Calculated properties

* monoclinic cadmium tin oxide Cd$_2$Sn$_3$O$_8$ (C2/m), at 6 GPa: r2SCAN0 volume 13 Å³/atom
* magnesium aluminum oxide spinel (Fd$\bar{3}$m), +1.2% uniaxial strain along [111]: r2SCAN meta-GGA static dielectric constant 8 [observed: unstrained MgAl2O4 (spinel, Fd-3m): static permittivity = 8.4 (single crystal, 100 Hz to 100 kHz)]
* Y3NiCu2Al3 (P-62m): HSE06 hybrid DFT (remark: doubtful: it includes the strain energy of another functional's geometry) formation energy -0.6 eV/atom
* InBi (P4/nmm): DFT-LDA density of states within about 0.2 eV of the Fermi level 0.265 states/eV per atom
* wurtzite zinc(II) oxide (P6$_3$mc), +1% uniaxial strain along [1-100], other dimensions held: optB88-vdW lowest optical phonon at the zone centre (negative if imaginary) 98.57 cm⁻¹
* tetragonal barium palladium hydride Ba$_2$PdH$_4$ (I4/mmm): HSE06 hybrid DFT bulk modulus 31 GPa
* tetragonal La$_2$Mn$_2$O$_3$Te$_2$ (I4/mmm): r2SCAN meta-GGA magnetic moment 0.0 μB/atom
* rhombohedral lithium niobite (R3m): DFT (PBEsol) static dielectric constant 15
* orthorhombic antimony(III) sulfide: r2SCAN+D3(BJ) lowest optical phonon at the zone centre (negative if imaginary) 23.89 cm⁻¹
* trigonal cesium potassium lead fluoride CsKPbF$_6$ (P312): DFT (PBEsol) electron effective mass 1.34 m_e
* A15 V$_3$Pd: r2SCAN meta-GGA formation energy -0.1 eV/atom
* tetragonal lithium zinc gallium sulfide LiZn$_2$GaS$_4$ (I$\bar{4}$2m): optB88-vdW formation energy -1.1 eV/atom